HfTiSi4 (space group Pmma), neutral Si-site vacancy (site 1 of 4), 48-atom cell; r2SCAN meta-GGA; mean radial displacement of the defect's first coordination shell (positive outward): -0.066 Å; max. displacement of host atoms: 0.357 Å
Bi3InSe6 (space group Cmc2_1), (110) surface, 8.9 Å film; r²SCAN+D3(BJ)-ATM; valence band maximum below the vacuum level: 5.72 eV
CrMoPt6 (space group P-6m2); r²SCAN+rVV10; total magnetic moment per atom: 0.41 μB per atom
SnO (space group Pca2_1), freestanding sheet, 2 layers; rev-vdW-DF2; electron effective mass m*: 0.56 m₀
Cd5HgS2Se4 (space group P1); PET-OMAD-S (machine-learned potential); bulk modulus: 53 GPa
RbAgC2 (space group P4/mmm), (110) surface, 12.6 Å film; GGA-PBEsol; surface formation energy: 0.14 J/m²
Au3TaSe4 (space group P-43m), neutral Se-on-Au antisite, 32-atom cell; GGA-PBEsol; cell spin magnetic moment: 1 μ_B; largest atomic spin magnetic moment: 0.231 μ_B
TiTaMnIr (space group F-43m), (110) surface, 6.5 Å film; GGA-PBEsol; density of states within about 0.2 eV of the Fermi energy: 0.934 states/eV per atom
Mg8Au3Bi2 (space group Cmmm); GGA-PBEsol; density of states within about 0.4 eV of the Fermi energy: 0.280 states/eV per atom
Cs3ClBr2 (space group P-3m1), neutral antisite Br on the Cl sublattice, 24-atom cell, from the pure elements; r²SCAN+D3(BJ); formation energy: 0.27 eV
ZnAl2O4 spinel (space group Fd-3m), Ru dopant on an Al site, 1 in 8; GGA-PBEsol; cell spin magnetic moment: 1 μ_B; largest atomic spin magnetic moment: 0.677 μ_B
FeCo6Ni2 (space group Immm); GGA-PBEsol (remark: without LO-TO splitting); highest Γ-point phonon frequency: 289 cm^-1